DFT results

When tetragonal NH4AlF4 (P42/mbc) is calculated with r2SCAN+rVV10, the F 2p electron count per atom (filled states) is 5.7 and the fluorine 2p band centre (filled states only, valence band top at zero) is -1.73 eV.